First-principles data

Compound & Theory & Spacing [Å] \\
\hline
In(101) on baddeleyite-type ZrO$_2$(111) & r²SCAN+rVV10 & 2.23 \\
Re(0001) on Y$_2$SiO$_5$(001) & r²SCAN+rVV10 & 1.51 \\
W(110) on ZnF$_2$(110) & r²SCAN+rVV10 & 2.07 \\
Co(0001) on LaScO$_3$(100) & r²SCAN+rVV10 & 1.64 \\
Ir(111) on SnO$_2$(101) & r²SCAN+rVV10 & 1.96 \\
Fe(110) on Na2O(111) (antifluorite structure) & r²SCAN+rVV10 & 2.86 \\
TiN(001) on tetragonal zirconia-type ZrO$_2$(101) & r²SCAN+rVV10 & 1.91 \\
Fe(110) on CaO(001) & r²SCAN+rVV10 & 2.45 \\
Pb(111) on BeO(10−10) & r²SCAN+rVV10 & 3.20 \\
Pt(001) on MgWO$_4$(010) & r²SCAN+rVV10 & 2.23 \\
Rh(001) on KCl(001) & r²SCAN+rVV10 & 2.20 \\
Rh(001) on YAlO$_3$(100) & r²SCAN+rVV10 & 1.85 \\